Simulation summary

Sn2SSeTe2 in P3m1 by SCAN => density of states within about 0.4 eV of the Fermi level 0.339 states/eV per atom
InGaAlAs3 in P63mc, (10-10) surface, 7.1 Å film by r2SCAN => ionization energy 5.13 eV
rhombohedral Bi in R-3m by PBE (remark: doubtful) => density of states within about 0.4 eV of the Fermi level 0.204 states/eV per atom
orthorhombic CuLaOS in Cmme, magnesium dopant on a copper site (Mg(Cu)), +0.5% equibiaxial strain parallel to (110), Mg doping level 12.5% by revPBE+D3(BJ) => calculated widest gap near the Fermi level 1.841 eV, calculated gap between filled and empty levels 0.000 eV; vs lab value: undoped CuLaOS (ZrCuSiAs type, P4/nmm): band gap 3.1 eV (direct)